DFT results

monoclinic In₂Ni₄Sb₂TiZr₃ (C2) by HSE06 -> mean distance from Ti to its 4 nearest neighbours 2.569 Å, mean distance from Zr to its 4 nearest neighbours 2.636 Å